Calculated properties

* BaO<sub>6</sub>PuRh (P-31c): r2SCAN+U magnetic moment per atom 0.00 μB/atom
* BiPbPd<sub>2</sub> (Cm): DFT-r2SCAN hyperbolic window width 0.00 eV, average interband dielectric loss factor ε″ over the 800–2500 nm band 59
* MgMnNiO<sub>9</sub>P<sub>2</sub> (Pnma): r2SCAN+U principal EFG component V<sub>zz</sub> at the Mg site -1.45 ×10²¹ V/m², η of the EFG at Mg 0.24, magnitude of e²qQ/h at the Mg site 6.97 MHz, highest zero-field quadrupole resonance frequency of the Mg nuclei 2.07 MHz, principal EFG component V<sub>zz</sub> at the Ni site 3.11 ×10²¹ V/m², η of the EFG at Ni 0.60
* C18H8B2N4S4 (P-1): r2SCAN+rVV10 shifted to the HSE06 gap principal index of refraction at λ = 589 nm with vibration direction 5° from c 0.94, refractive index nearly perpendicular to (100) at a wavelength of 589 nm 2.21, principal refractive index at 589 nm (13° from b) 2.35
* Ca5Cu2Sn (I4/mcm): DFT-r2SCAN Fermi-level density of states 0.41 per eV per atom
* CaPd<sub>5</sub>Si (P4/mmm): DFT-r2SCAN ΔH<sub>f</sub> -0.64 eV/atom
* Al<sub>16</sub>La<sub>2</sub>Pd<sub>9</sub> (Immm): DFT-r2SCAN hyperbolic window width 0.00 eV, average interband dielectric loss factor ε″ over the 800–2500 nm band 38
* NaBH4 (Pnma): DFT-r2SCAN mean atomic volume 8.9 Å³/atom